Calculated properties

Calculations on CaMgAg4Au in #119 with DFT (PBEsol) yield a theoretical band-gap energy of 0.00 eV.
With PBEsol+DMFT, we obtain for the (001) surface of TaV2Ge6 in C222 (19.8 Å film) a theoretical band-gap energy of 0.00 eV.
With r2SCAN+D3(BJ), we obtain for a freestanding sheet of Pt2PdSe6 in #162 (2 layers) a theoretical band-gap energy of 0.32 eV.
With HISS, we obtain for the (110) surface plane of YAu4 in #12 (10.6 Å film) a theoretical band-gap energy of 0.00 eV.
Calculations on Hf3Zr3Ga2O2 in #8 with hybrid DFT (HSE06) yield a theoretical band-gap energy of 0.00 eV.
Calculations on ScZrTiAl in P4/nmm with PBEsol+DMFT yield a theoretical band-gap energy of 0.00 eV.
Calculations on the (100) surface plane of Nb2CuSi2 in #71 (3.7 Å film) with hybrid DFT (HSE06) yield a theoretical band-gap energy of 0.00 eV.
With vdW-DF2, we obtain for the (100) surface plane of MoCoGa in #107 (11.0 Å film) a theoretical band-gap energy of 0.00 eV.
Calculations on the (110) surface plane of pyrite-type RhO2 (6.8 Å film) with DFT (LDA) yield a theoretical band-gap energy of 0.00 eV.
Calculations on MgZn3Ge2O8 in #166 with evGW0@r2SCAN yield a theoretical band-gap energy of 4.35 eV.
With r2SCAN+SOC, we obtain for the (100) surface plane of CaAuCuGe2 in #119 (4.2 Å film) a theoretical band-gap energy of 0.00 eV.
Calculations on Ni2CuAl4 in #38 with hybrid DFT (HSE06) yield a theoretical band-gap energy of 0.00 eV.